Computed values

ZrTaNb2N4 (P-6m2), -1.5% axial strain in the [0001] direction by rev-vdW-DF2 -> DOS near EF (about ±0.2 eV) 0.238 states/eV per atom, energy relative to the unstrained structure 4.440 meV/atom, tension-positive uniaxial stress -8.421 GPa
ordered W0.25Mo0.75N (P-6m2), +3% uniaxial deformation along [1-100], cell otherwise fixed by LDA -> DOS near EF (about ±0.2 eV) 0.379 states/eV per atom, energy relative to the unstrained structure 17.38 meV/atom, tension-positive uniaxial stress 18.75 GPa
BiTiO3 (R3m) by PBEsol -> DOS near EF (about ±0.2 eV) 0.567 states/eV per atom
AuIn3 (I4/mmm) by r²SCAN -> DOS near EF (about ±0.2 eV) 0.397 states/eV per atom, average vF 13.30 10⁵ m/s
TcN (technetium mononitride) (P63/mmc) by PBE -> DOS near EF (about ±0.2 eV) 0.653 states/eV per atom, average vF 5.425 10⁵ m/s
PtFe (R-3m) by PBEsol -> DOS near EF (about ±0.2 eV) 0.821 states/eV per atom, average vF 4.235 10⁵ m/s, near-EF spin polarization -53.79 %, maximum site-projected spin moment 2.933 Bohr magnetons [measured: PtFe (CuAuI type, P4/mmm): ordered moment = 2.8 μB (for Fe, 300 K, atomically ordered)]
In2S (Pn-3m) by PW91 (remark: doubtful) -> DOS near EF (about ±0.2 eV) 0.662 states/eV per atom
Ag2NiSn (Pmmn) by r²SCAN -> DOS near EF (about ±0.2 eV) 0.397 states/eV per atom
SnCdSeTe (P4/mmm) by AM05 -> DOS near EF (about ±0.2 eV) 0.225 states/eV per atom, average vF 6.727 10⁵ m/s
CuHfTiBi3 (Pmm2), applied [001]–[100] shear of +6.75% by r²SCAN -> DOS near EF (about ±0.2 eV) 0.602 states/eV per atom
Bi2SbCl (R-3m) by PBEsol -> DOS near EF (about ±0.2 eV) 0.632 states/eV per atom, average vF 6.966 10⁵ m/s
La2CaMoO6 (R-3) by PBE -> DOS near EF (about ±0.2 eV) 0.508 states/eV per atom, near-EF spin polarization 100 %, maximum site-projected spin moment 1.522 Bohr magnetons
ordered Hf0.5Zr0.5N (P4/mmm), at the lattice parameters of HfTiN2 by rev-vdW-DF2 -> DOS near EF (about ±0.2 eV) 0.264 states/eV per atom, average vF 11.48 10⁵ m/s
Ni2TlS2 (I4/mmm) by vdW-DF-cx -> DOS near EF (about ±0.2 eV) 0.940 states/eV per atom
Y3Ir2Ga2Sb2 (C2/m), +1.5% uniaxial deformation along [001], cell otherwise fixed by PBEsol -> DOS near EF (about ±0.2 eV) 0.466 states/eV per atom, energy relative to the unstrained structure 2.263 meV/atom, tension-positive uniaxial stress 2.635 GPa
fcc metallic silver by LDA -> DOS near EF (about ±0.2 eV) 0.270 states/eV per atom, average vF 14.01 10⁵ m/s